{"formula": "C11H11CdN3O8", "sg": "P-1, triclinic", "xc": "r2SCAN+rVV10", "modulus of elasticity in shear [GPa]": 7.3, "Young's modulus [GPa]": 19.5, "Poisson's ratio": 0.34, "crystal density [g/cm³]": 2.15, "inverse volume compressibility [GPa]": 16.0, "elastic anisotropy index Aᵁ": 10}
{"formula": "C13H10CdCl2N6", "sg": "P-1, triclinic", "xc": "r2SCAN+rVV10", "N–H nearest-neighbor distance [Å]": 1.02, "C–H nearest-neighbor distance [Å]": 1.08, "C–N nearest-neighbor distance [Å]": 1.31, "Cd–N nearest-neighbor distance [Å]": 2.26, "H–Cl nearest-neighbor distance [Å]": 2.28, "Cd–Cl nearest-neighbor distance [Å]": 2.44}
{"formula": "Ba2Ag3ZnSn4", "sg": "P-4m2", "xc": "DFT-r2SCAN", "average interband ε₂ between 800 and 2500 nm": 23}
{"formula": "LiSrScCl6", "sg": "P-31c, trigonal", "xc": "r2SCAN+rVV10", "absolute value of eQV_zz/h at the strontium nucleus [MHz]": 5.90, "frequency of the uppermost Sr NQR line [MHz]": 0.984, "Vzz(Sc) [×10²¹ V/m²]": -0.007, "Sc quadrupolar asymmetry parameter ηQ": 0.00, "absolute value of eQV_zz/h at the scandium nucleus [MHz]": 0.038, "frequency of the uppermost Sc NQR line [MHz]": 0.008}